Calculated properties

Crystal & System & Method & Remark & Zn 2p3/2 XPS binding energy referred to the vacuum level of the surface before adsorption and calibrated to a single measured peak [eV] \\
\hline
clean amorphous InGaZnO$_4$ & surface Zn atom (bonded to 3 O, and to O of the adsorbate; 1.6 Å below the adsorbate-free surface's top heavy atom) beside intact adsorbed iPrOH, 0.86 nm⁻² coverage & r2SCAN ΔSCF on r2SCAN+rVV10 geometries & its lab check passed, but had no case like this; one small patch, and a learned potential made the glass; its calibration, in a metal, may not carry over & 1027.46 \\
hydroxyl-terminated wurtzite ZnO(0001) with bridging OH at a surface density of 5.6 nm⁻² & surface Zn atom (bonded to 4 O; 1.3 Å below the adsorbate-free surface's top heavy atom; one of 4 alike) beside reacted InMe3 (split into C2H6In (on O) and CH3 (on Zn)), 0.92 nm⁻² coverage & HSE06 ΔSCF on r2SCAN+rVV10 geometries & its lab check passed, but had no case like this; the slab has an unscreened polarization field; the slab's own field lowers the top's lines by roughly 0.2 eV against the substrate's; its calibration, in a metal, may not carry over; other products may be lower & 1024.56 \\